Computed values

At the ωB97M-V//r2SCAN+rVV10 level, the reaction La* + 3 Cl* + HNMe2(g) → La vacancy + LaCl2(NMe2)(g) + HCl(g) at a top La atom (originally bonded to 8 Cl) on (10-10) surface of LaCl3 (simulation cell with a 1.96 nm² cross-section parallel to the surface) (remark: r2SCAN+rVV10 missed its lab check on which materials etch) shows an overall reaction energy per atom removed of 6.72 eV.